First-principles data

## β-Si3N4 (P63/m, no. 176), substitutional C on the Si site, charge -2
r2SCAN results
remark: such values missed their lab check
initial-state ΔBE(N 1s) w.r.t. perfect crystal (one atom at r = 1.5 Å from defect center, 3rd highest value of 3 site types at this r): -1.16 eV
N 1s BE(defective) − BE(pristine), initial state only, single atom, 2nd highest value of 3 kinds of site at 1.5 Å from the defect centre: -0.65 eV
initial-state N 1s core-level binding-energy shift relative to the perfect crystal (single atom 1.5 Å from the defect center, highest value among 3 inequivalent sites at that distance): -0.49 eV
initial-state N 1s BE shift vs. pristine bulk (one atom at 2.7 Å from the defect center, lower-valued of 2 distinct environments there): -1.34 eV
initial-state chemical shift of the nitrogen 1s binding energy, referenced to the perfect lattice, for the atom with the higher value of 2 distinct kinds lying 2.7 Å from the centre of the defect: -1.21 eV
N 1s initial-state CLS (binding-energy scale, perfect-crystal reference) of one atom at a distance of 2.8 Å from the defect centre: -3.39 eV